DFT results

HfTa2SiC3 in R3m
functional: DFT-PBEsol
heat of formation: -0.45 eV/atom